Computed values

transition-state theory on rev-vdW-DF2//r2SCAN+rVV10 predicts that the reaction O-H* + MoF6 → O-MoF5* + HF (with that O pulled off the surface) on OH-terminated monoclinic HfO2(-111) (2.3 terminal and 2.3 bridging OH nm⁻²) (1.31 nm² supercell, gas pressure 10 Pa) (remark: this method missed its lab check on sticking probabilities; a lower path may exist; includes a rearrangement of the surface; the adsorbed and transition states count from slightly different forms of the surface; the adsorbed molecule has a nearly broken bond; with estimated vibrations) has a log10 of the net rate per site in s⁻¹, ignoring competing reactions (150 °C) of 4.2, a log10 of the net rate per site in s⁻¹, ignoring competing reactions (250 °C) of 4.2, a log10 of the net rate per site in s⁻¹, ignoring competing reactions (350 °C) of 4.2 and a log10 of the net rate per site in s⁻¹, ignoring competing reactions (450 °C) of 4.1.
r2SCAN+rVV10 predicts that the reaction W(CO)6 → W(CO)5* + CO* at a full inhibitor layer of aniline (bound by aniline → C6H6N* + ½ H2; 4.5 per nm²) on bare TiN(100) (1.78 nm² cell) (remark: not checked against measurements; an unconfirmed saddle; its electronic state is in doubt) has an activation barrier (from the adsorbed state) of 2.39 eV.